Within r2SCAN+rVV10 shifted to the HSE06 gap, Ba3GeO (space group I4/mcm) is found to have a long-wavelength refractive index of 4.23, an optical permittivity ε_opt of 17.9, an index of refraction n for 589 nm light of 3.32, a Δn (long-wavelength limit) of 0.659, an optical birefringence at 589 nm of 0.049 and a direct absorption edge (α = 1 μm⁻¹) of 0.33 eV.
Within r2SCAN+U, Sr3Cr2O8 (space group P1) is found to have an energy separation between the spin-up and spin-down valence band maxima of 2.31 eV and an absolute difference between majority- and minority-spin CBM energies of 0.89 eV.
Cs2Ni2RhS4 (space group Fmmm) was studied in r2SCAN+rVV10, where its S 3p PDOS per atom integrated over occupied states equals 4.7 and its centre of gravity of the occupied S 3p states with respect to the Fermi energy equals -4.03 eV.
Ac2HfP2N6 (space group R-3m) was studied in r2SCAN meta-GGA, where its volume equals 14 Å^3/atom.
C18H12Br5Fe2N6S6 (space group R3) was studied in r2SCAN+rVV10, where its nearest-neighbour H–Br distance equals 2.69 Å.
Mg5RhAu4 (space group P4/mmm) was studied in r2SCAN meta-GGA, where its energy width ΔE of the hyperbolic window equals 0.00 eV and its mean imaginary dielectric constant ε₂ due to interband transitions at wavelengths of 800 to 2500 nm equals 52.
Ti2Ni9Pt (space group P4/mmm) was studied in r2SCAN meta-GGA (remark: metallic, and in good metals electrons carry most of the heat), where its bulk/shear modulus ratio equals 2.38, its vl equals 5.86 km s⁻¹, its transverse sound velocity equals 3.04 km s⁻¹, its mean sound speed equals 3.40 km s⁻¹, its ΘD equals 448 K and its minimum lattice thermal conductivity equals 1.3 W/m·K.
Mg4Ag3Au (space group R-3m) was studied in r2SCAN meta-GGA, where its ε′(633 nm) equals -16 and its imaginary dielectric function ε2(633 nm) equals 22.
Y2Cu2Ga3 (space group C2/m) was studied in r2SCAN meta-GGA, where its average net Bader charge per Y atom equals 1.58 e, its average net Bader charge per Cu atom equals -0.78 e and its average net Bader charge per Ga atom equals -0.53 e.
Within r2SCAN meta-GGA, Cu5Zn7 (space group C2/m) is found to have an energy width ΔE of the hyperbolic window of 0.00 eV and a mean imaginary dielectric constant ε₂ due to interband transitions at wavelengths of 800 to 2500 nm of 32.
Within r2SCAN meta-GGA, AuGaSi (space group C2/m) is found to have an Im ε_inter at ħω = 3 eV of 18 and an Im ε_inter at ħω = 5 eV of 6.3.
MnVO4 (space group C2/m) was studied in HSE06 hybrid DFT, where its calculated energy gap equals 2.8 eV.
Rb2PbPu3O12 (space group P-1) was studied in r2SCAN+U, where its total spin moment M_spin with spin–orbit coupling (SOC) equals 1.91 μB per formula unit.
Within HSE06 hybrid DFT, La8Cu3O16 (space group P-1) is found to have a calculated energy gap of 1.1 eV.
Within r2SCAN meta-GGA, Fe3Co (space group Pmma) is found to have a relative change in magnetic moment per unit volumetric strain, (dM/M)/(dV/V) of 0.47 and a hydrostatic bulk modulus of 192 GPa.
Within r2SCAN+rVV10, Cs3SmHo2S6 (space group C2/m) is found to have a ⟨V_Bader⟩(Cs) of 35.0 Å³, a ⟨V_Bader⟩(Sm) of 17.9 Å³, a ⟨V_Bader⟩(Ho) of 15.5 Å³ and a ⟨V_Bader⟩(S) of 31.9 Å³.